First-principles data

Task: estimate the DFT-r2SCAN result for copper impurity atoms dissolved in titanium(IV) carbide (Fm-3m, #225) (rich limits set by the pure elements or spontaneous vacancies, ignoring other compounds) (remark: this method missed its lab check).
Answer: equilibrium activation energy of diffusion by C vacancies, from its most stable site (Ti-rich) 2.61 eV and equilibrium activation energy of diffusion by C vacancies, from its most stable site (C-rich) 3.41 eV